crystal & symmetry & system & theory & remark & result \\
\hline
BeCdHgTe$_{3}$ (010) & Cm & 10.9 Å film & HSE06 hybrid DFT & - & EA 3.53 eV \\
Ti$_{2}$Nb & - & (001)-oriented film, about 13 Å thick & HSE06 hybrid DFT & - & work function Φ 3.37 eV \\
rock-salt hafnium mononitride & - & Au$_{Hf}$, 1 in 27 & PET-OMAD-S (machine-learned potential) & - & substitution energy 6.14 eV \\
SrAu$_{6}$Ga$_{2}$ & C2/m & - & r²SCAN-L & - & DOS within ~0.4 eV of E$_{F}$ 0.338 states/eV per atom \\
Mg$_{2}$Ga (10$\bar{1}$0) & P$\bar{6}$2m & 6.7 Å film & r2SCAN meta-GGA & - & work function Φ 3.97 eV \\
K$_{2}$MgGeS$_{4}$ (100) & C2 & 3.5 Å film & HSE06 hybrid DFT & - & average distance from each atom to its closest neighbor 2.511 Å; slab thickness d between the centres of the outermost atoms 1.998 Å; shortest interatomic distance d$_{min}$ 2.270 Å \\
LaZn$_{2}$GaGe (010) & Imm2 & 6.4 Å film & DFT-LDA & doubtful: it includes the strain energy of another functional's geometry & surface energy γ 1.15 J/m² \\
hexagonal Ti$_{3}$Sn (10$\bar{1}$0) & - & 5.1 Å film & rev-vdW-DF2 & - & work function Φ 4.59 eV \\
BPSe4 & I-4 & neutral P interstitial, 30-atom cell & r2SCAN meta-GGA & doubtful: the run may have ended in a false, metastable or unconverged electronic or spin state & net spin magnetization integrated over the cell 0.334 μ_B; largest local spin magnetic moment μ$_{spin}$ 0.059 μ_B \\
BiTeSe$_{4}$ & P2/m & 2D sheet, 2 layers & DFT-LDA & - & DOS within ~0.2 eV of E$_{F}$ 0.471 states/eV per atom \\
Hf$_{5}$AgSn$_{3}$ & P6$_{3}$/mcm & Y$_{Hf}$ (7-fold site), 1 in 20 & r2SCAN meta-GGA & - & substitution energy -0.53 eV \\
Ir$_{2}$Sn$_{3}$ & C2/c & - & PET-OMAD-S (machine-learned potential) & - & lowest Γ-point phonon frequency excluding acoustic modes (imaginary reported as negative) 60.49 cm-1 \\
SrMgIrGe$_{2}$ & I$\bar{4}$m2 & neutral Ge$_{Ir}$, 25-atom cell & HSE06 hybrid DFT & - & DOS within ~0.4 eV of E$_{F}$ 0.344 states/eV per atom \\
gray tin (tin) & - & Br$_{Sn}$, 1 in 32 & DFT (PBEsol) & - & substitution energy 0.57 eV \\
Ti$_{3}$MoCu$_{2}$ (110) & P4/mmm & 8.9 Å film & r²SCAN+SOC & - & DOS within ~0.2 eV of E$_{F}$ 1.102 states/eV per atom \\
trinickel aluminide (Ni$_{3}$Al) & Pmmn & (100) slab, 8.1 Å film & WC & - & work function Φ 4.88 eV \\
Au$_{6}$ZnGa & C2/m & neutral V$_{Zn}$, 32-atom cell, from the pure elements & PET-OMat-S (machine-learned potential) & - & ΔE$_{f}$ 0.27 eV \\
Ti2Zr2MoC5 & R3m & neutral Ti-on-Zr antisite (site 1 of 2), 40-atom cell & DFT (PBEsol) & - & DOS within ~0.4 eV of E$_{F}$ 0.266 states/eV per atom \\
MgYAl (10$\bar{1}$0) & P6$_{3}$/mmc & 13.1 Å film & r2SCAN meta-GGA & - & work function Φ 3.58 eV \\
rubidium hexafluorogermanate (Rb$_{2}$GeF$_{6}$) & P6$_{3}$mc & neutral V$_{Ge}$, 36-atom cell, from the pure elements & r2SCAN meta-GGA & doubtful: the cell, or its vacuum, may be too small for this result & ΔE$_{f}$ 15.45 eV \\
LiCdPSe$_{4}$ (100) & I$\bar{4}$ & 12.4 Å film & r²SCAN+D3(BJ) & - & IP 6.07 eV \\
Au2Cu2Sn & I4mm & Cd substituting for Au (10-fold site), 1 in 10 & DFT-LDA & doubtful: it includes the strain energy of another functional's geometry & substitution energy 0.20 eV \\
Ti$_{4}$C$_{3}$S & P6$_{3}$/mmc & N$_{C}$ (site 2 of 2), 16.7% N & r2SCAN meta-GGA & - & cell parameter a 3.126 Å; length of lattice vector c 21.16 Å; mean dopant–neighbour distance over the 6 closest atoms 2.153 Å; atomic volume change ΔΩ/Ω$_{0}$ -0.839 % \\
FePd$_{3}$Cu (100) & Cmcm & 7.8 Å film & DFT (PBEsol) & - & surface energy γ 1.99 J/m² \\
NiAuSn3 & P21/c & - & r2SCAN meta-GGA & - & ΔH$_{f}$ -0.03 eV atom⁻¹ \\
Ca$_{2}$LaIr & Pnma & - & SCAN+rVV10 & doubtful: it includes the strain energy of another functional's geometry & ΔH$_{f}$ -0.44 eV atom⁻¹ \\
Zr5Ag & P4/mmm & - & DFT (PBEsol) & - & bulk modulus B$_{0}$ 102 GPa \\
Ga4P3Sb & P3m1 & neutral P vacancy (site 3 of 3), 32-atom cell, from the pure elements & DFT (PBEsol) & - & ΔE$_{f}$ 2.83 eV \\
SrCaNI & R3m & neutral V$_{Sr}$, 28-atom cell, from the pure elements & MACE-MPA-0 (machine-learned potential) & - & ΔE$_{f}$ 2.05 eV \\
TlCuZrSe$_{3}$ (110) & Cmcm & 7.4 Å film & DFT (PBEsol) & - & calculated minimum direct energy gap 1.101 eV \\
Ba$_{3}$Sr (100) & C2/m & 6.1 Å film & r2SCAN meta-GGA & - & average distance from each atom to its closest neighbor 4.397 Å; slab thickness d between the centres of the outermost atoms 3.955 Å; shortest interatomic distance d$_{min}$ 4.379 Å \\
Hf4InC2Sb & - & (11-20) film, about 8 Å thick (on the ordered crystal's own axes), with P for the outermost Sb & DFT (PBEsol) & - & DOS within ~0.2 eV of E$_{F}$ 0.528 states/eV per atom \\